Simulation summary

At the HSE06+D3(BJ) level, W3TaSe8 [Imm2] shows a density of states within about 0.4 eV of the Fermi energy of 0.206 states/eV per atom.

At the DFT-PBEsol level, Mn8Be6Si6O24SeS [P23] (remark: not the ground state) shows a calculated bandgap energy of 1.89 eV.

At the DFT-r2SCAN level, the (100) surface of GdVO4 [I41/amd] (3.6 Å film) shows a surface energy of 0.69 J m-2.

According to DFT-PBEsol, PdRuP [F-43m] (remark: without LO-TO splitting) has a highest-frequency Γ mode without LO–TO splitting of 333 1/cm.

At the AM05 level, Co substituting for Si in FeSi2 [P4/mmm] (1 in 16) shows a density of states within about 0.4 eV of the Fermi energy of 0.480 states/eV per atom, an electron spin polarization in an energy window around E_F of -4.08 %, a total spin moment m_s of the cell of 0.510 Bohr magnetons and a maximum atom-resolved spin moment of 0.371 Bohr magnetons.

At the DFT-HSE06 level, the (110) facet of PdNbSi [Pnma] (9.7 Å thick) (remark: doubtful: it includes the strain energy of another functional's geometry) shows a surface energy of 2.41 J m-2.

At the DFT-PBEsol level, the (110) surface of NaAgC2 [P4/mmm] (10.5 Å film) shows an ionisation energy of 5.31 eV.

According to MACE-MPA-0 (machine-learned potential), the (11-20) surface of SnSi3C2Ge2 [P3m1] (7.2 Å film) has a surface energy of 0.70 J m-2.

At the DFT-HSE06 level, a (010) film of Hf2NiGeSi (about 8 Å thick (on the ordered crystal's own axes), with V for the outermost Ge) shows a calculated bandgap energy of 0.00 eV.

According to DFT-PBEsol, the (110) facet of V5Ti [C2/m] (10.9 Å thick) has an electron work function of 3.94 eV.

At the DFT-r2SCAN level, Sc substituting for Ta (4-fold site) in Ta2W2S7Te [P1] (1 in 4) shows a density of states within about 0.4 eV of the Fermi energy of 0.416 states/eV per atom.

At the HSEsol level, the (110) facet of HfCu2Rb2Te4 [C2/m] (11.9 Å thick) shows an electron affinity of 3.46 eV.

Measurements on bulk InSe (γ, R3m) find a band gap of 1.25 eV (single crystal, 298 K, PL peak energy, exfoliated multilayer flake about 20 nm thick, photoluminescence). According to DFT (LDA), the (001) facet of NaCl-type InSe (11.6 Å thick) has a calculated bandgap energy of 0.00 eV.

At the DFT-PBEsol level, GaZnAg [P3m1] shows a density of states within about 0.4 eV of the Fermi energy of 0.331 states/eV per atom.

At the DFT-r2SCAN level, CuCoPd2O4 [P2/m] shows a net magnetic moment μ of 0.21 μ_B/atom.

According to DFT-HSE06, the (110) surface of ScAg2Zn [P4mm] (11.7 Å film) (remark: doubtful: it includes the strain energy of another functional's geometry) has a surface energy of 0.99 J m-2.